| formula | case | functional | result |
|---|---|---|---|
| gaseous AgCl | name: silver monochloride | ωB97M-V//ωB97X-D3(BJ) | weight of Ag-centered 5s orbitals in the relaxed anion's excess-electron orbital 75 %; weight of Cl-centered 3p orbitals in the relaxed anion's excess-electron orbital 9 %; residual weight of the relaxed anion's extra-electron orbital after projecting out the occupied free-atom shells 13 %; rms radius of the added electron's orbital at the anion equilibrium geometry 2.3 angstrom |
| gaseous AgO | name: silver monoxide | ωB97M-V//ωB97X-D3(BJ) | weight of Ag-centered 5s orbitals in the relaxed anion's excess-electron orbital 76 %; weight of O-centered 2p orbitals in the relaxed anion's excess-electron orbital 6 %; residual weight of the relaxed anion's extra-electron orbital after projecting out the occupied free-atom shells 16 %; rms radius of the added electron's orbital at the anion equilibrium geometry 2.3 angstrom |